An O atom (of a hydroxyl; neighbours Zn at 1.96 Å (which has 5 O), Zn at 2.03 Å (4 O), In at 2.56 Å (4 O); H at 0.974 Å; 0.97 Å from the defect) at interstitial H (charge -1; as a hydroxyl; nearest metals Zn at 2.4 Å, Zn at 2.4 Å, Zn at 2.4 Å, Ga at 2.6 Å and In at 2.7 Å) in amorphous In-Ga-Zn oxide (In:Ga:Zn = 1:3:2) was studied in r2SCAN meta-GGA (remark: not checked against measurements; a learned potential made the glass; metals trap two of the electrons, and in HSE06 such forms are almost never as stable as charge +1; includes a lasting rearrangement of the glass; without the cell's charged background, about 0.2 eV higher per unit of positive charge; with the core hole its sign may differ), where its O 1s XPS binding energy shift (initial-state approximation) referenced to the mean of all O sites in the defect-free film equals 0.08 eV and its ΔEB(O 1s, initial state) with respect to the same site in the defect-free cell equals 0.21 eV. An O atom (of a hydroxyl; neighbours Ga at 1.94 Å (which has 3 O), Ga at 2.03 Å (6 O), Zn at 2.10 Å (5 O); H at 1.019 Å; 1.02 Å from the defect) at interstitial H (charge -1; as a hydroxyl; nearest metals Zn at 2.5 Å, Ga at 2.5 Å, Ga at 2.6 Å, Ga at 2.6 Å and Ga at 2.8 Å) in gallium zinc oxide (amorphous, 5 Ga per 1 Zn) was studied in r2SCAN meta-GGA (remark: not checked against measurements; a learned potential made the glass; metals trap two of the electrons; without the cell's charged background, about 0.2 eV higher per unit of positive charge; with the core hole its sign may differ), where its O 1s XPS binding energy shift (initial-state approximation) referenced to the mean of all O sites in the defect-free film equals 0.20 eV and its ΔEB(O 1s, initial state) with respect to the same site in the defect-free cell equals 0.63 eV. An O atom (bonded to 2 In and 1 Zn; 2.38 Å from the defect) at an O vacancy (charge +2; the missing O was bonded to 1 Ga and 3 Zn; nearest metals Zn at 2.4 Å, Zn at 2.5 Å, Zn at 2.6 Å, Ga at 2.7 Å and In at 3.1 Å) in amorphous mixed oxide of indium, gallium and zinc in the atomic proportions 3:2:1 was studied in r2SCAN meta-GGA (remark: not checked against measurements; a learned potential made the glass; without the cell's charged background, about 0.2 eV higher per unit of positive charge; with the core hole its sign may differ), where its O 1s XPS binding energy shift (initial-state approximation) referenced to the mean of all O sites in the defect-free film equals -0.60 eV and its ΔEB(O 1s, initial state) with respect to the same site in the defect-free cell equals 0.20 eV. Within r2SCAN meta-GGA, an O atom (bonded to 4 In; 3.93 Å from the defect) at interstitial H (charge -1; as a hydroxyl; nearest metals In at 2.5 Å, In at 2.6 Å, In at 2.7 Å, In at 2.8 Å and In at 2.9 Å) in amorphous In2O3 (a-In2O3) (remark: not checked against measurements; a learned potential made the glass; it may ionize in a larger cell; metals trap two of the electrons, and in HSE06 such forms are almost never as stable as charge +1; includes a lasting rearrangement of the glass; without the cell's charged background, about 0.2 eV higher per unit of positive charge; with the core hole its sign may differ) is found to have an O 1s XPS binding energy shift (initial-state approximation) referenced to the mean of all O sites in the defect-free film of 0.13 eV and a ΔEB(O 1s, initial state) with respect to the same site in the defect-free cell of 0.19 eV. An O atom (bonded to 1 In and 2 Ga; 2.93 Å from the defect) at an O vacancy holding two H (charge +2; as one H on metal and a hydroxyl; the missing O was bonded to 1 In, 1 Ga and 1 Zn; nearest metals Ga at 2.0 Å, In at 2.2 Å, Zn at 2.2 Å, Ga at 3.2 Å and Ga at 3.8 Å) in amorphous In-Ga-Zn oxide (In:Ga:Zn = 1:4:1) was studied in r2SCAN meta-GGA (remark: not checked against measurements; a learned potential made the glass; without the cell's charged background, about 0.2 eV higher per unit of positive charge; with the core hole its sign may differ), where its O 1s XPS binding energy shift (initial-state approximation) referenced to the mean of all O sites in the defect-free film equals 0.44 eV and its ΔEB(O 1s, initial state) with respect to the same site in the defect-free cell equals 0.25 eV. An O atom (neighbours In at 2.12 Å (which has 5 O), Ga at 2.12 Å (5 O), In at 2.24 Å (5 O), In at 2.29 Å (6 O); 2.77 Å from the defect) at interstitial H (charge -1; as H on metal; nearest metals In at 1.8 Å, In at 2.6 Å, In at 2.9 Å, In at 3.0 Å and In at 3.1 Å) in amorphous mixed oxide of indium, gallium and zinc in the atomic proportions 10:1:1 was studied in r2SCAN meta-GGA (remark: not checked against measurements; a learned potential made the glass; the structure isn't a minimum in HSE06; usually not the lowest form at this charge; without the cell's charged background, about 0.2 eV higher per unit of positive charge; with the core hole its sign may differ), where its O 1s XPS binding energy shift (initial-state approximation) referenced to the mean of all O sites in the defect-free film equals 0.44 eV and its ΔEB(O 1s, initial state) with respect to the same site in the defect-free cell equals 0.60 eV. An O atom (bonded to 1 In, 1 Ga and 1 Zn; 3.90 Å from the defect) at interstitial H (charge -1; as a hydroxyl; nearest metals Ga at 2.3 Å, Zn at 2.3 Å, Zn at 2.6 Å, Zn at 2.7 Å and Zn at 2.8 Å) in amorphous mixed oxide of indium, gallium and zinc in the atomic proportions 1:3:6 was studied in r2SCAN meta-GGA (remark: not checked against measurements; a learned potential made the glass; metals trap two of the electrons, and in HSE06 such forms are almost never as stable as charge +1; without the cell's charged background, about 0.2 eV higher per unit of positive charge; with the core hole its sign may differ), where its O 1s XPS binding energy shift (initial-state approximation) referenced to the mean of all O sites in the defect-free film equals -0.03 eV and its ΔEB(O 1s, initial state) with respect to the same site in the defect-free cell equals -0.07 eV. An O atom (bonded to 2 In and 2 Zn; 3.02 Å from the defect) at an O vacancy holding one H (charge +1; as H on metal; the missing O was bonded to 3 In; nearest metals In at 1.7 Å, In at 2.0 Å, In at 3.3 Å, Zn at 3.5 Å and In at 3.6 Å) in indium zinc oxide (amorphous, 2 In per 1 Zn) was studied in r2SCAN meta-GGA (remark: not checked against measurements; a learned potential made the glass; includes a lasting rearrangement of the glass; without the cell's charged background, about 0.2 eV higher per unit of positive charge; with the core hole its sign may differ), where its O 1s XPS binding energy shift (initial-state approximation) referenced to the mean of all O sites in the defect-free film equals -0.14 eV and its ΔEB(O 1s, initial state) with respect to the same site in the defect-free cell equals -0.31 eV. An O atom (bonded to 1 In and 2 Ga; 3.69 Å from the defect) at interstitial H (charge -1; as a hydroxyl; nearest metals Ga at 2.2 Å, Ga at 2.3 Å, In at 2.7 Å, Ga at 3.3 Å and Ga at 3.6 Å) in indium gallium oxide (amorphous, 1 In per 5 Ga) was studied in r2SCAN meta-GGA (remark: not checked against measurements; a learned potential made the glass; the structure isn't a minimum in HSE06; it may ionize in a larger cell; metals trap two of the electrons, and in HSE06 such forms are almost never as stable as charge +1; without the cell's charged background, about 0.2 eV higher per unit of positive charge; with the core hole its sign may differ), where its O 1s XPS binding energy shift (initial-state approximation) referenced to the mean of all O sites in the defect-free film equals 0.09 eV and its ΔEB(O 1s, initial state) with respect to the same site in the defect-free cell equals -0.16 eV. An O atom (bonded to 2 In, 1 Ga and 1 Zn; 3.25 Å from the defect) at an O vacancy holding one H (charge +1; as H on metal; the missing O was bonded to 2 In and 2 Zn; nearest metals Zn at 1.7 Å, Zn at 1.8 Å, In at 2.5 Å, In at 2.7 Å and Zn at 3.6 Å) in amorphous mixed oxide of indium, gallium and zinc in the atomic proportions 3:1:1 was studied in r2SCAN meta-GGA (remark: not checked against measurements; a learned potential made the glass; without the cell's charged background, about 0.2 eV higher per unit of positive charge; with the core hole its sign may differ), where its O 1s XPS binding energy shift (initial-state approximation) referenced to the mean of all O sites in the defect-free film equals 0.67 eV and its ΔEB(O 1s, initial state) with respect to the same site in the defect-free cell equals 0.14 eV. Within r2SCAN meta-GGA, an O atom (bonded to 1 Ga and 3 Zn; 3.42 Å from the defect) at an O vacancy (charge +2; the missing O was bonded to 4 Zn; nearest metals Zn at 2.2 Å, Zn at 2.5 Å, Zn at 2.6 Å, Ga at 3.3 Å and Ga at 3.6 Å) in amorphous mixed oxide of indium, gallium and zinc in the atomic proportions 1:1:2 (remark: not checked against measurements; a learned potential made the glass; without the cell's charged background, about 0.2 eV higher per unit of positive charge; with the core hole its sign may differ) is found to have an O 1s XPS binding energy shift (initial-state approximation) referenced to the mean of all O sites in the defect-free film of 0.30 eV and a ΔEB(O 1s, initial state) with respect to the same site in the defect-free cell of 0.12 eV. An O atom (bonded to 3 Ga; 3.30 Å from the defect) at interstitial H (charge -1; as a hydroxyl; nearest metals Ga at 2.3 Å, Ga at 2.5 Å, Ga at 2.7 Å, Ga at 2.8 Å and Ga at 3.0 Å) in amorphous Ga2O3 (a-Ga2O3) was studied in r2SCAN meta-GGA (remark: not checked against measurements; a learned potential made the glass; metals trap two of the electrons; includes a lasting rearrangement of the glass; without the cell's charged background, about 0.2 eV higher per unit of positive charge; with the core hole its sign may differ), where its O 1s XPS binding energy shift (initial-state approximation) referenced to the mean of all O sites in the defect-free film equals -0.26 eV and its ΔEB(O 1s, initial state) with respect to the same site in the defect-free cell equals -0.36 eV. An O atom (bonded to 2 In, 1 Ga and 1 Zn; 3.48 Å from the defect) at an O vacancy with one H 2.6 Å away (charge -1; as H on metal; the missing O was bonded to 3 In; the metals nearest to the vacant site are In at 1.7 Å, In at 1.8 Å, In at 2.3 Å, In at 3.1 Å and Ga at 3.4 Å) in amorphous In-Ga-Zn oxide (In:Ga:Zn = 2:1:1) was studied in r2SCAN meta-GGA (remark: not checked against measurements; a learned potential made the glass; it may ionize in a larger cell; metals trap two of the electrons, and in HSE06 such forms are almost never as stable as charge +1; without the cell's charged background, about 0.2 eV higher per unit of positive charge; with the core hole its sign may differ), where its O 1s XPS binding energy shift (initial-state approximation) referenced to the mean of all O sites in the defect-free film equals -0.01 eV and its ΔEB(O 1s, initial state) with respect to the same site in the defect-free cell equals 0.17 eV. Within r2SCAN meta-GGA, an O atom (bonded to 3 In and 1 Zn; 2.92 Å from the defect) at an O vacancy holding two H (charge +2; as one H on metal and a hydroxyl; the missing O was bonded to 2 In and 2 Zn; nearest metals Zn at 1.9 Å, In at 2.1 Å, Zn at 2.6 Å, In at 3.0 Å and In at 3.6 Å) in amorphous In-Zn oxide (In:Zn = 1:1) (remark: not checked against measurements; a learned potential made the glass; without the cell's charged background, about 0.2 eV higher per unit of positive charge; with the core hole its sign may differ) is found to have an O 1s XPS binding energy shift (initial-state approximation) referenced to the mean of all O sites in the defect-free film of 0.20 eV and a ΔEB(O 1s, initial state) with respect to the same site in the defect-free cell of -0.03 eV. An O atom (bonded to 3 In and 1 Zn; 3.46 Å from the defect) at an O vacancy (charge +2; the missing O was bonded to 2 In and 2 Zn; nearest metals Zn at 2.3 Å, Zn at 2.3 Å, In at 2.7 Å, In at 3.0 Å and Zn at 3.0 Å) in indium zinc oxide (amorphous, 1 In per 2 Zn) was studied in r2SCAN meta-GGA (remark: not checked against measurements; a learned potential made the glass; without the cell's charged background, about 0.2 eV higher per unit of positive charge; with the core hole its sign may differ), where its O 1s XPS binding energy shift (initial-state approximation) referenced to the mean of all O sites in the defect-free film equals 0.11 eV and its ΔEB(O 1s, initial state) with respect to the same site in the defect-free cell equals 0.27 eV. Within r2SCAN meta-GGA, an O atom (bonded to 4 In; 2.74 Å from the defect) at interstitial H (charge -1; as H on metal; nearest metals In at 1.8 Å, In at 2.1 Å, In at 2.8 Å, In at 2.9 Å and In at 3.5 Å) in amorphous In-Ga oxide (In:Ga = 3:1) (remark: not checked against measurements; a learned potential made the glass; usually not the lowest form at this charge; without the cell's charged background, about 0.2 eV higher per unit of positive charge; with the core hole its sign may differ) is found to have an O 1s XPS binding energy shift (initial-state approximation) referenced to the mean of all O sites in the defect-free film of 0.25 eV and a ΔEB(O 1s, initial state) with respect to the same site in the defect-free cell of 0.22 eV. An O atom (bonded to 1 Ga and 3 Zn; 2.80 Å from the defect) at an O vacancy holding one H (charge +1; as H on metal; the missing O was bonded to 1 Ga and 3 Zn; nearest metals Ga at 1.7 Å, Zn at 2.0 Å, Zn at 2.3 Å, Zn at 2.4 Å and Zn at 3.4 Å) in gallium zinc oxide (amorphous, 1 Ga per 5 Zn) was studied in r2SCAN meta-GGA (remark: not checked against measurements; a learned potential made the glass; without the cell's charged background, about 0.2 eV higher per unit of positive charge; with the core hole its sign may differ), where its O 1s XPS binding energy shift (initial-state approximation) referenced to the mean of all O sites in the defect-free film equals -0.09 eV and its ΔEB(O 1s, initial state) with respect to the same site in the defect-free cell equals 0.19 eV. An O atom (bonded to 2 In, 1 Ga and 1 Zn; to 2 In and 1 Ga without the defect; 2.52 Å from the defect) at an O vacancy holding one H (charge -1; as H on metal; the missing O was bonded to 2 In and 2 Zn; nearest metals Zn at 1.7 Å, In at 1.8 Å, Zn at 2.0 Å, In at 2.4 Å and In at 3.5 Å) in amorphous mixed oxide of indium, gallium and zinc in the atomic proportions 2:1:3 was studied in r2SCAN meta-GGA (remark: not checked against measurements; a learned potential made the glass; it may ionize in a larger cell; metals trap two of the electrons, and in HSE06 such forms are almost never as stable as charge +1; without the cell's charged background, about 0.2 eV higher per unit of positive charge; with the core hole its sign may differ), where its O 1s XPS binding energy shift (initial-state approximation) referenced to the mean of all O sites in the defect-free film equals -0.49 eV and its ΔEB(O 1s, initial state) with respect to the same site in the defect-free cell equals -0.20 eV. Within r2SCAN meta-GGA, an O atom (bonded to 3 Ga; 3.01 Å from the defect) at an O vacancy holding two H (charge +2; as one H on metal and a hydroxyl; the missing O was bonded to 2 In and 1 Ga; nearest metals Ga at 1.9 Å, In at 2.3 Å, In at 2.4 Å, In at 3.4 Å and Ga at 3.5 Å) in amorphous In-Ga oxide (In:Ga = 1:2) (remark: not checked against measurements; a learned potential made the glass; includes a lasting rearrangement of the glass; without the cell's charged background, about 0.2 eV higher per unit of positive charge; with the core hole its sign may differ) is found to have an O 1s XPS binding energy shift (initial-state approximation) referenced to the mean of all O sites in the defect-free film of -0.21 eV and a ΔEB(O 1s, initial state) with respect to the same site in the defect-free cell of -0.05 eV. Within r2SCAN meta-GGA, an O atom (neighbours Zn at 1.95 Å (which has 3 O), Zn at 1.99 Å (4 O), Ga at 2.06 Å (5 O), Zn at 2.11 Å (5 O); 2.63 Å from the defect) at an O vacancy (charge +2; the missing O was bonded to 4 Zn; nearest metals Zn at 2.2 Å, Zn at 2.6 Å, Zn at 2.8 Å, Ga at 3.1 Å and Zn at 3.3 Å) in gallium zinc oxide (amorphous, 1 Ga per 2 Zn) (remark: not checked against measurements; a learned potential made the glass; includes a lasting rearrangement of the glass; without the cell's charged background, about 0.2 eV higher per unit of positive charge; with the core hole its sign may differ) is found to have an O 1s XPS binding energy shift (initial-state approximation) referenced to the mean of all O sites in the defect-free film of 0.32 eV and a ΔEB(O 1s, initial state) with respect to the same site in the defect-free cell of 0.68 eV. An O atom (bonded to 2 In and 1 Ga; 3.47 Å from the defect) at interstitial H (charge -1; as a hydroxyl; nearest metals In at 2.1 Å, In at 2.4 Å, In at 2.4 Å, In at 2.7 Å and In at 2.8 Å) in amorphous In-Ga oxide (In:Ga = 2:1) was studied in r2SCAN meta-GGA (remark: not checked against measurements; a learned potential made the glass; the structure isn't a minimum in HSE06; it may ionize in a larger cell; metals trap two of the electrons, and in HSE06 such forms are almost never as stable as charge +1; without the cell's charged background, about 0.2 eV higher per unit of positive charge; with the core hole its sign may differ), where its O 1s XPS binding energy shift (initial-state approximation) referenced to the mean of all O sites in the defect-free film equals -0.91 eV and its ΔEB(O 1s, initial state) with respect to the same site in the defect-free cell equals -0.71 eV. Within r2SCAN meta-GGA, an O atom (bonded to 2 Ga and 1 Zn; 2.98 Å from the defect) at an O vacancy (charge 0; the missing O was bonded to 1 Ga and 2 Zn; nearest metals Ga at 1.5 Å, Zn at 1.6 Å, Zn at 1.8 Å, Zn at 2.9 Å and Zn at 3.8 Å) in gallium zinc oxide (amorphous, 1 Ga per 1 Zn) (remark: not checked against measurements; a learned potential made the glass; with the core hole its sign may differ) is found to have an O 1s XPS binding energy shift (initial-state approximation) referenced to the mean of all O sites in the defect-free film of -0.25 eV and a ΔEB(O 1s, initial state) with respect to the same site in the defect-free cell of -0.12 eV. Within r2SCAN meta-GGA, an O atom (bonded to 1 In and 2 Ga; 3.46 Å from the defect) at an O vacancy (charge +2; the missing O was bonded to 1 In and 2 Ga; nearest metals In at 2.0 Å, Ga at 2.3 Å, Ga at 2.5 Å, Ga at 3.5 Å and Ga at 3.7 Å) in amorphous In-Ga-Zn oxide (In:Ga:Zn = 2:3:1) (remark: not checked against measurements; a learned potential made the glass; includes a lasting rearrangement of the glass; without the cell's charged background, about 0.2 eV higher per unit of positive charge; with the core hole its sign may differ) is found to have an O 1s XPS binding energy shift (initial-state approximation) referenced to the mean of all O sites in the defect-free film of -0.83 eV and a ΔEB(O 1s, initial state) with respect to the same site in the defect-free cell of -0.04 eV. Within r2SCAN meta-GGA, an O atom (bonded to 1 In, 1 Ga and 1 Zn; 3.90 Å from the defect) at an O vacancy holding two H (charge +2; as one H on metal and a hydroxyl; the missing O was bonded to 2 In and 2 Zn; nearest metals In at 2.1 Å, In at 2.1 Å, Zn at 2.2 Å, Zn at 2.5 Å and Ga at 3.4 Å) in melt-quenched amorphous InGaZnO4 (quench rate 3 K/ps) (remark: not checked against measurements; a learned potential made the glass; without the cell's charged background, about 0.2 eV higher per unit of positive charge; with the core hole its sign may differ) is found to have an O 1s XPS binding energy shift (initial-state approximation) referenced to the mean of all O sites in the defect-free film of 0.29 eV and a ΔEB(O 1s, initial state) with respect to the same site in the defect-free cell of 0.10 eV.